Calculations on Al(CH₃)₂* + MoF₆* → Al(CH₃)₂F* + MoF₅* on Mo(111) with RPBE//rev-vdW-DF2 (remark: a lower minimum lies just before the saddle; the top lies below the separated reactants or products) yield a barrier height from the separately adsorbed reactants of -0.10 eV.
Calculations on AlH₂* + CoCl₂* -> AlH₂Cl* + CoCl* on Al/Co-terminated CoAl (110) with optB88-vdW//rev-vdW-DF2 (remark: the same calculation in rev-vdW-DF2 missed its lab check; the saddle is only one stage's, and another may be higher; DFT didn't follow the whole path; the top lies below the separated reactants or products) yield a barrier height from the separately adsorbed reactants of -0.07 eV.
With rev-vdW-DF2, we obtain for the reaction Ru(tmm)* + O* → Ru(CH2C(CH)CH2)* + OH* on Ru(0001) (tmm: trimethylenemethane) (remark: this method missed its lab check) a barrier height from the separately adsorbed reactants of 1.52 eV.
With r2SCAN+rVV10//rev-vdW-DF2, we obtain for the reaction Al(C2H5)3* + TiF4* → Al(C2H5)3F* + TiF3* on Al-terminated γ-TiAl(110) (remark: the same calculation in rev-vdW-DF2 missed its lab check; only an estimate, as no saddle converged; the slab's lower magnetic state isn't used) a barrier height from the separately adsorbed reactants of 1.00 eV.
Calculations on the reaction NH3* + O* → NH2* + OH* on Si-terminated hexagonal MoSi2(10-11) with r2SCAN+rVV10//rev-vdW-DF2 (remark: the same calculation in rev-vdW-DF2 missed its lab check; a lower minimum lies just before the saddle) yield a barrier height from the separately adsorbed reactants of 0.00 eV.
Calculations on the reaction Cu(CH3CH(CH2)CH3)* + H* → Cu* + CH3CH(CH3)CH3* on Al-terminated θ-CuAl2(001) with rev-vdW-DF2 (remark: this method missed its lab check; a lower minimum lies just before the saddle) yield a barrier height from the separately adsorbed reactants of 0.69 eV.
With r2SCAN+rVV10//rev-vdW-DF2, we obtain for NbBr₂(a) + H(a) → NbBr(a) + HBr(a) on NbSi₂(101̄2) (Si-terminated) (remark: the same calculation in rev-vdW-DF2 missed its lab check; the surface itself rearranges) a barrier height from the separately adsorbed reactants of 1.92 eV.
With r2SCAN+rVV10//rev-vdW-DF2, we obtain for the reaction CH2CHCH2* + O* → CH2CHCH* + OH* on Rh(211) (remark: the same calculation in rev-vdW-DF2 missed its lab check; the slab's lower magnetic state isn't used) a barrier height from the separately adsorbed reactants of 1.59 eV.
With RPBE//rev-vdW-DF2, we obtain for the reaction CoCl* + H* → Co* + HCl* on Co/Si-terminated CoSi2(110) a barrier height from the separately adsorbed reactants of 0.59 eV.
Calculations on the step from cyclo[C(O)CH₂CHCHCHCHCH₂CH]* and O* (initial state) to cyclo[C(O)CH₂CHCHCHCHCHCH]* and OH* (final state) on the Cu(111) facet with RPBE//rev-vdW-DF2 yield a barrier height from the separately adsorbed reactants of 0.43 eV.
With optB88-vdW//rev-vdW-DF2, we obtain for the reaction TiBr4* + H* → TiBr3* + HBr* on Si-terminated TiSi(210) (axes b < c < a) (remark: the same calculation in rev-vdW-DF2 missed its lab check; the barrier may be too low, as DFT didn't follow the whole path) a barrier height from the separately adsorbed reactants of 1.73 eV.
With optB88-vdW//rev-vdW-DF2, we obtain for the CH₃CH + O → CH₂CH + OH reaction with all species adsorbed on W(110) (remark: the same calculation in rev-vdW-DF2 missed its lab check) a barrier height from the separately adsorbed reactants of 1.43 eV.
With r2SCAN+rVV10//rev-vdW-DF2, we obtain for the elementary step TiBr₄* + SiCl₃* → TiBr₃* + SiBrCl₃* on Si-terminated C54-TiSi₂(111) (remark: the same calculation in rev-vdW-DF2 missed its lab check; close to its periodic image, so may depend on the cell's size; further bonds break past the saddle) a barrier height from the separately adsorbed reactants of 1.79 eV.
Calculations on TaHF₄(a) + H(a) → TaF₄(a) + H₂(a) on Al₃Ta(110) (Al-terminated) with r2SCAN+rVV10//rev-vdW-DF2 (remark: the same calculation in rev-vdW-DF2 missed its lab check) yield a barrier height from the separately adsorbed reactants of 0.65 eV.
With RPBE//rev-vdW-DF2, we obtain for the reaction of adsorbed Al(CH₃) with adsorbed H to give adsorbed Al and adsorbed CH₄ on the Al/Ir-terminated (110) surface of IrAl a barrier height from the separately adsorbed reactants of 2.05 eV.
Calculations on the reaction Ir(cod)(Cp)* + O* → Ir(cod)* + cyclo[CH(O)CHCHCHCH]* on Ir(111) (cod: 1,5-cyclooctadiene) with optB88-vdW//rev-vdW-DF2 (remark: the same calculation in rev-vdW-DF2 missed its lab check; the path may rise further; only an estimate, as no saddle converged) yield a barrier height from the separately adsorbed reactants of 1.41 eV.
Calculations on Ti(N(CH₃)₂)2Cl₂* + AlI₂* → Ti(N(CH₃)₂)2Cl* + AlClI₂* on the Al-terminated Al₃Ti(110) surface with rev-vdW-DF2 (remark: this method missed its lab check; further bonds break past the saddle) yield a barrier height from the separately adsorbed reactants of 0.55 eV.
Calculations on the reaction Ta((CH3)3CN)(N(CH3)2)2(NH2)* + H* → Ta((CH3)3CN)(N(CH3)2)(NH2)* + HN(CH3)2* on N-terminated ε-TaN(10-11) with rev-vdW-DF2 (remark: this method missed its lab check; a lower minimum lies just before the saddle) yield a barrier height from the separately adsorbed reactants of 1.56 eV.
With RPBE//rev-vdW-DF2, we obtain for the reaction SiI* + H* → HI* + Si* on Si-terminated Mo5Si3(110) a barrier height from the separately adsorbed reactants of 1.91 eV.
With optB88-vdW//rev-vdW-DF2, we obtain for the reaction HCl* + O* → OH* + Cl* on Ru/Si-terminated CsCl-type RuSi(110) (remark: the same calculation in rev-vdW-DF2 missed its lab check) a barrier height from the separately adsorbed reactants of 0.08 eV.
Calculations on the MoBr₄* + SiCl₃* → MoBr₃* + SiBrCl₃* step on the (110) surface of Mo₃Si with Si termination with rev-vdW-DF2 (remark: this method missed its lab check) yield a barrier height from the separately adsorbed reactants of 0.91 eV.
Calculations on the reaction W(OH)* + H* → W* + H2O* on Si-terminated tetragonal WSi2(112) with optB88-vdW//rev-vdW-DF2 (remark: the same calculation in rev-vdW-DF2 missed its lab check; the saddle is only one stage's, and another may be higher; DFT didn't follow the whole path) yield a barrier height from the separately adsorbed reactants of 2.51 eV.
With RPBE//rev-vdW-DF2, we obtain for acac_ad + CH₃OH_ad → Hacac_ad + CH₃O_ad on the (111) surface of Ni (Hacac: acetylacetone (enol), acac: acetylacetonate) a barrier height from the separately adsorbed reactants of 0.44 eV.
With optB88-vdW//rev-vdW-DF2, we obtain for the H₂O + F → HF + OH reaction with all species adsorbed on Co(0001) (remark: the same calculation in rev-vdW-DF2 missed its lab check; the top lies below the separated reactants or products) a barrier height from the separately adsorbed reactants of 0.20 eV.